DFT results

Ca₂SiTe₄ (#121) | GAM | hole effective mass mh* harmonically averaged over directions: 1.726 m_e
ordered MoSe₁.₅Te₀.₅ (#187) | PBEsol (remark: doubtful) | hole effective mass mh* harmonically averaged over directions: 1.136 m_e
Cd₂ZnSeTeS (#9) | PBEsol+D3(BJ) | hole effective mass mh* harmonically averaged over directions: 0.281 m_e | highest zone-center phonon frequency of the computed cell: 335.1 cm-1
Sc₂InYN₄ (#99) | PBEsol | hole effective mass mh* harmonically averaged over directions: 0.385 m_e | Voigt–Reuss–Hill shear modulus: 119.6 GPa | E_Hill: 294.1 GPa | C11: 367.4 GPa | C12: 79.02 GPa
RbLi2AsBr6 (R-3) | PBEsol | hole effective mass mh* harmonically averaged over directions: 2.140 m_e | Voigt–Reuss–Hill shear modulus: 7.24 GPa | E_Hill: 18.42 GPa | C11: 31.63 GPa | C12: 9.40 GPa
Sr₂AgCuO₄ (#12) | TASK | hole effective mass mh* harmonically averaged over directions: 0.686 m_e
Ag₄SrPbO₄ (#5) | OFR2 | hole effective mass mh* harmonically averaged over directions: 1.342 m_e
CdMg₃SeTe₃ (#156) | GLLB-SC | hole effective mass mh* harmonically averaged over directions: 0.420 m_e